Computed values

Q: What does r2SCAN meta-GGA give for Ni3 O16 P4 Sn1 (space group Pm)?
A: The volume is 10.9 Å³ per atom.

Task: estimate the r2SCAN+rVV10 result for Tl2PdI4Br2 (space group C2/m).
Answer: volume 33.5 Å³ per atom

Task: estimate the r2SCAN meta-GGA result for C1 Co1 Y1 (space group P4<sub>2</sub>/mmc).
Answer: volume 15.3 Å³ per atom

Q: What does r2SCAN+rVV10 give for Bi1 Br4 Te2 (space group P-1)?
A: The volume is 35.1 Å³ per atom.